Simulation summary

Task: estimate the ωB97X-D3(BJ) result for gaseous WCl5(SMe) (name: pentachloro(methanethiolato)tungsten).
Answer: largest Cl-W-S angle 170 degrees

Q: What does ωB97X-D3(BJ) give for gaseous WCl5(SH)⁺ (doublet, cation of: pentachloro(sulfanyl)tungsten)?
A: The largest Cl-W-S angle is 166 degrees.

Task: estimate the ωB97X-D3(BJ) result for gaseous WSCl3⁻ (triplet, anion of: trichlorosulfidotungsten).
Answer: largest Cl-W-S angle 116 degrees

Q: What does ωB97X-D3(BJ) give for gaseous WCl5(SMe2) (name: pentachloro(dimethyl sulfide)tungsten)?
A: The largest Cl-W-S angle is 179 degrees.